When Na5Au3Hf4O12 (space group C2/m) is calculated with an optimally tuned hybrid (PBE-based, with a spin-orbit correction), the computed lowest direct band gap minus fundamental band gap from the optimally tuned hybrid is 0.00 eV.

We ran r²SCAN+rVV10 on N3S3F3 (space group R-3) and found that its shear modulus G is 8 GPa and its elastic modulus (E) is 21 GPa.

We ran r²SCAN+rVV10 on the Er2RhSi3(100) surface (space group Fmmm) and found that its work function Φ is 2.45 eV.

We ran DFT (r2SCAN) on the (20-21) surface of ScGa3Al2 (space group P-3m1) and found that its surface energy γ is 0.88 J/m².

When TiWAl2 (space group I4/mmm) is calculated with DFT (r2SCAN), the degree of current spin polarization (negative when minority-spin dominated) is 0.00 %, the lowest Drude plasma frequency in any crystal direction is 3.97 eV, the plasma frequency maximized over polarization directions is 5.82 eV, the ρλ is 12.8 10⁻¹⁶ Ω m², the resistivity × electron MFP, best axis is 8.9 10⁻¹⁶ Ω m² and the ρλ along the worst axis is 16.4 10⁻¹⁶ Ω m².

In the lab, Zr3Al (L1_2, Pm-3m) shows a Young's modulus of 135 GPa. When D019 Zr3Al is calculated with DFT (r2SCAN), the shear modulus G is 48 GPa and the elastic modulus (E) is 125 GPa.

We ran GW (G0W0 from r²SCAN) on TlZn8Te6Se3 (space group P1) (start: r²SCAN) and found that its computed band gap is 1.02 eV.

We ran r²SCAN+rVV10 on the KLa2Te3(130) surface (space group Immm) and found that its surface energy γ is 0.48 J/m².

In the lab, AgGaTe2 (chalcopyrite, I-42d) shows a band gap of 1.32 eV (300 K). When AgGaTe2 (space group P-4m2) is calculated with hybrid DFT (HSE06), the computed min. direct gap is 0.55 eV.

We ran r²SCAN+rVV10 on CsRbNi9In11 (space group R3m) and found that its shear modulus G is 24 GPa and its elastic modulus (E) is 60 GPa.

Measurements on PtS (P42/mmc) find an optical gap of 0.8 eV (300 K, direct), an optical gap of 0.8 eV (tetragonal, B17, polycrystal) and a density of 10.25 g/cm³ (tetragonal, 298 K). When PtS (space group P42/mmc) is calculated with r²SCANh, the computed min. direct gap is 1.57 eV, the computed fundamental gap including spin–orbit effects is 1.36 eV, the density is 10.16 g/cm3 and the decomposition energy (negative if stable) is -167 meV per atom.

When the (111) surface of CoNi12Ga2Sb (space group I4/mmm) is calculated with DFT (r2SCAN), the work function Φ is 4.82 eV.

We ran derived from HSE06, and from the study of doping limits (r²SCAN+rVV10, against HSE06's band edges) on Li4CdGe2Te3S4 (space group C2) and found that its energy difference between the n-type and p-type doping limits is 0.80 eV.

When the MgBeSn2P4(101) surface (space group I-4) is calculated with DFT (r2SCAN) (remark: may be polar), the surface energy γ is 1.03 J/m².

When RbNaTlGaF6 (space group F-43m) is calculated with DFT (r2SCAN), the density is 5.58 g/cm3, the decomposition energy (negative if stable) is -1 meV per atom and the cohesive energy per atom is 4.06 eV per atom.

We ran r²SCAN+rVV10 on the (113) surface of (N2O)(SO2F2)3 (space group P1) and found that its surface energy γ is 0.13 J/m².